Simulation summary

Compound & Symmetry & System & Functional & Remark & Result \\
\hline
gaseous HfCp2Me2 & - & name: bis(cyclopentadienyl)dimethylhafnium & ωB97M-V//ωB97X-D3(BJ) & not checked against measurements & adiabatic ionisation potential (AIP) 7.84 eV \\
short-circuited TiC(111)/Hf0.5Zr0.5O2(001)/TiC(111) capacitor with a polar Pca2_1 film and Ti-terminated electrodes & - & 8 cation planes thick, ordered alloy, rock-salt TiC strained to fit the film, abrupt single-domain model, polarization counted from cubic fluorite, at the interface that the polarization points toward & r²SCAN+rVV10 & not checked against measurements; the film became distorted at an interface; the film reconstructed here & area-normalised count of contacts from film oxygen to electrode titanium 22.7 per nm²; shortest distance from a film oxygen atom to an electrode titanium atom 2.09 Å; average contact length d_avg from oxygen in the film to titanium in the electrode 2.22 Å; area-normalised count of contacts from film hafnium to electrode titanium 11.4 per nm²; shortest distance from a film hafnium atom to an electrode titanium atom 2.93 Å; average contact length d_avg from hafnium in the film to titanium in the electrode 3.24 Å \\
the third transition state in the aqueous cleavage of the Si-O bond of SiF2-O in the ring SiF2O(SiH2O)4 (a cluster model of SiO2) by F⁻ & - & 3 further explicit waters, etchant at 1 mol/L, associative path; at this point: 3 H transfers & B3LYP-D4/C-PCM & - & internuclear distance of the scissile Si–O bond to the leaving group 1.815 Å; abs(ν_imag) 403 cm^-1 \\
aqueous equilibrium [Ga(H2O)6]³⁺ + P2O7⁴⁻ ⇌ [Ga(HP2O7)(OH)(H2O)3]⁻ + 2 H2O & - & ligand, in any protonation state: pyrophosphate & LC-ωPBE-D3(BJ)/SMD//B3LYP-D4 with no outer waters & the same calculation in ωB97M-V/SMD missed its lab check; the method's mean absolute error on like measurements is 8.8 log units & log K for binding at 25 °C 48.1 \\
gas-phase ion-pair formation e⁻ + Cu(OH)(dmap) → Cu(dmap)⁺ + OH⁻ + e⁻ & - & dmap: 1-dimethylamino-2-propoxo & ωB97M-V//ωB97X-D3(BJ) & not checked against measurements & 0 K thermochemical threshold energy 8.63 eV \\
Si0.5Ge0.5(100)-(2×1), with one H on each dimer atom & - & surface Si atom (bonded to Si and 2 Ge, and to Si of the adsorbate; 0.1 Å below the adsorbate-free surface's top heavy atom) beside the adsorbed product of the step Si-H* + SiH2Cl2 → Si-SiH2Cl* + HCl, coverage 0.82 per nm² & r²SCAN+rVV10 & one random arrangement of the alloy; the product may have lower forms & bonded Si–Si distance 2.36 Å; shortest Si–Ge bond 2.40 Å; longest Si–Ge bond length 2.45 Å; bond length from surface Si to adsorbate Si 2.33 Å \\
gas-phase reaction Ca(OiPr)2 → Ca(OH)(OiPr) + propene & - & - & ωB97M(2)//PBE0-D3(BJ) & not checked against measurements & enthalpy of activation at 298 K (one step) 269.6 kJ mol⁻¹ \\
CHCCHCO adsorbed on Co(0001) & - & - & optB88-vdW//rev-vdW-DF2 & the same calculation in rev-vdW-DF2 missed its lab check on binding energies & harmonic Gibbs free energy of adsorption at 10 Pa and 200 °C -2.18 eV; harmonic Gibbs free energy of adsorption at 10 Pa and 300 °C -1.87 eV; harmonic Gibbs free energy of adsorption at 10 Pa and 400 °C -1.56 eV \\
single Zn atom on free-standing ML h-BN with an B-rich 5-7 tilt grain boundary (B-B bonds, misorientation 21.8°) & - & at the transition state for passing through & r²SCAN+rVV10 & - & E_def(sheet) 6.93 eV \\
AlH(ads) on Ir(111) & - & - & rev-vdW-DF2 & this method missed its lab check & E_f relative to Al(s) and H2(g) -1.72 eV \\
model native oxide of Cu: Cu2O(100), bridging OH coverage 5.6 per nm² & - & reaction O-H* + Ru(EtCp)2 → O-Ru(EtCp)* + EtCpH (Ru(EtCp)2 = bis(ethylcyclopentadienyl)ruthenium), 1.43 nm² cell & HSE06-D3(BJ)//r²SCAN+rVV10 & r2SCAN+rVV10 missed its lab check on barriers & activation barrier relative to the adsorbed state 2.56 eV; E_TS relative to the separated reactants 1.31 eV \\
BMe3 adsorbed on bare W(110) & - & coverage 0.88 per nm², intact & r²SCAN+rVV10 & - & net Bader charge of the adsorbate -0.73 e; ΔΦ_ads -0.81 eV \\
ZrBi & Cmcm & r2SCAN structure, axes a < b < c & r²SCAN + SOC & - & G/A (ballistic) across (111) 0.225 ×10¹⁵ S/m² \\
gas-phase dissociation Et2O⁺ → OEt + C2H5⁺ & - & parent molecule: diethyl ether & ωB97M-V//ωB97X-D3(BJ) & not checked against measurements; a structure keeps a stray imaginary mode & dissociation energy at 0 K 2.18 eV \\
Cu(100) with one top-layer Cu atom replaced by F & - & F relaxes off the site & BEEF-vdW on rescaled rev-vdW-DF2 geometries & the same calculation in rev-vdW-DF2 missed its lab check on pure metals & energy to replace one copper atom with fluorine, referred to gaseous HF less half a molecule of H2 and to solid copper -0.12 eV; energy of the impurity at this site relative to the same kind of site 5.4 Å deep (negative means more stable here) -1.83 eV \\
amorphous In-Ga-Zn oxide (In:Ga:Zn = 2:1:2) & - & O atom (bonded to 3 In and 1 Zn at 2.07 to 2.20 Å), defect-free, quenched sample 3 & r²SCAN with semicore states & such values missed their lab check; a learned potential made the glass & ¹⁷O quadrupolar coupling constant C_Q -2.13 MHz \\
monoclinic HfO2 & P21/c & B on Hf's site, in its lowest form at each charge & HSE06 hybrid DFT & the supercell may bias an open shell's anisotropy; not checked against measurements & rate of change of formation energy with (001) in-plane biaxial tensile strain at charge 0 7 meV/%; formation energy change per unit tensile strain under [100] uniaxial stress, defect charge 0 -22 meV/% \\
low-cristobalite SiO2(101) with 4.9 single silanol groups per square nanometre & - & reaction O-H* + WF6 → O-WF5* + HF (first ligand exchange), 1.63 nm² cell & transition-state theory on HSE06-D3(BJ)//r²SCAN+rVV10 & r2SCAN+rVV10 missed its lab check on barriers & log10 k (s⁻¹) for barrier crossing from the adsorbed state, 300 °C 3.6; log10 k (s⁻¹) for barrier crossing from the adsorbed state, 400 °C 4.6 \\
SiHBr3(ads) on HfSi(210) (Si-term., b < c < a) & - & - & detailed balance with unit sticking on RPBE//rev-vdW-DF2 & the same calculation in rev-vdW-DF2 missed its lab check on binding energies; some starts fell apart, so it may be short-lived & desorption rate constant at 200 °C, log10(k/s⁻¹) 9.0; desorption rate constant at 300 °C, log10(k/s⁻¹) 10.3; desorption rate constant at 400 °C, log10(k/s⁻¹) 11.2 \\
gaseous BrF2 & - & name: bromine difluoride & ωB97X-D3(BJ) & - & zero point energy (ZPE) 0.081 eV \\
hydrogenated a-SiCN containing 39 atom % H (Si36N22C28H54 supercell) & - & reaction Si-C + H2O → Si-OH + H-C of one molecule with one Si-C bond, at one 1.89 Å bond picked for a low product, with the attacked Si bonded to 1 H, 1 N and 2 C, and the leaving C to 1 H and 3 Si at angles of 90°, 110° and 146° to the bond & rev-vdW-DF2 on r²SCAN+rVV10 geometries & not checked against measurements; the glass is a bond-switching model & energy of the pre-reaction complex relative to the gas-phase molecule and the bare glass -0.41 eV \\
O-site vacancy in amorphous quaternary In–Ga–Zn–O, In:Ga:Zn = 4:1:1 & - & 174-atom sample no. 5 & r²SCAN + transition-state theory & a learned potential made the glass; not checked against measurements; a lower path may be missing & diffusion activation energy of the defect (charge state +2, 100–400 °C) 1.62 eV; log10 of the frequency factor D_0 for diffusion in cm²/s, charge +2, 100–400 °C 0.4 \\
Mo(321) with an adlayer of F atoms & - & 1.11 nm² cell & r²SCAN+rVV10//rev-vdW-DF2 & may be too high, as it was run without spin & E_f per adsorbate at 0.9 nm⁻² (average, referenced to F2(g)) -4.95 eV; E_f per adsorbate at 3.6 nm⁻² (average, referenced to F2(g)) -4.96 eV; E_f per adsorbate at 5.4 nm⁻² (average, referenced to F2(g)) -4.92 eV; E_f per adsorbate at 7.2 nm⁻² (average, referenced to F2(g)) -4.75 eV; E_f per adsorbate at 10.8 nm⁻² (average, referenced to F2(g)) -4.56 eV; E_f per adsorbate at 16.2 nm⁻² (average, referenced to F2(g)) -4.23 eV \\
Ga2O3 in the amorphous phase & - & Ga atom (bonded to 5 O; to 4 O without the defect; 3.18 Å from the defect) at an O vacancy holding one H (charge -1; as H on metal; the missing O was bonded to 4 Ga; nearest metals Ga at 1.9 Å, Ga at 2.1 Å, Ga at 2.2 Å, Ga at 2.3 Å and Ga at 3.2 Å) & r2SCAN meta-GGA & such values missed their lab check; a learned potential made the glass; metals trap two of the electrons, and in HSE06 such forms are almost never as stable as charge +1 & ⁷¹Ga C_Q -17.8 MHz; asymmetry η_Q of the quadrupole coupling tensor 0.72 \\